When SiHI2 adsorbed on Ru/Si-terminated CsCl-type RuSi(110) is calculated with r²SCAN+rVV10//rev-vdW-DF2 (remark: the same calculation in rev-vdW-DF2 missed its lab check), the formation energy (gas-phase references: HI, SiH4, H2) is -3.64 eV.